First-principles data

Compound; Space group; Functional; Result
ordered Rb₀.₂Na₀.₈Br; C2/m, no. 12; r2SCAN+rVV10; "shortest Na–Br distance 2.90 Å; shortest Rb–Br distance 3.25 Å"
Al₂Ga₂ScLa; P-3m1, no. 164; r2SCAN; "shortest Ga–Al distance 2.56 Å; shortest Sc–Al distance 2.98 Å; shortest La–Ga distance 3.31 Å"
InSc₄; I4/mmm, no. 139; r2SCAN; mean atomic volume 24.3 A^3/atom
Mn₄Sb₃Te; P-6m2, no. 187; r2SCAN; "tellurium 5s occupation number per atom 1.9; occupied Te 5s band center relative to the Fermi level -12.13 eV; tellurium 5p occupation number per atom 4.8; occupied Te 5p band center relative to the Fermi level -3.72 eV"